compound & space group & case & theory & remark & result & experiment \\
\hline
Sn$_{2}$Au & Cmce & spin-unpolarized & r2SCAN meta-GGA & - & formation energy 0.00 eV per atom & Sn2Au (Pbca): formation enthalpy -10.14 kcal/mol (298.15 K) \\
Pd3As2S6 & R3 & - & rev-vdW-DF2 & - & magnetic moment 0.00 μB per atom & - \\
GaAuBaSe$_{3}$ & Fdd2 & - & r2SCAN+rVV10 & - & density 6.35 g/cm³; energy above competing phases 14 meV/atom; cohesive energy 4.01 eV/atom & - \\
CoV$_{2}$H$_{6}$ & Immm & - & r2SCAN meta-GGA & - & bulk modulus 121 GPa & - \\
K$_{4}$RbCsP$_{2}$ & R$\bar{3}$m & (0001) surface & r2SCAN meta-GGA & - & ionization energy 1.66 eV & - \\
Te$_{2}$S$_{4}$ & C2/m & light: 520, lifetime: 1, gap: HSE06, bands: semilocal, shift: -0.15 & AMSET (on r2SCAN's bands) & with an input set by hand & mobility of electrons in the cell 32.9 cm²/(V s); mobility of holes in the cell 28.6 cm²/(V s) & - \\
Pd$_{4}$Ni$_{3}$Mg & P4/mmm & (114) surface & DFT (PBEsol) & - & surface energy 1.71 J/m² & - \\
zinc-blende chromium mononitride & - & (110) surface & r2SCAN meta-GGA & - & surface energy 1.73 J/m² & - \\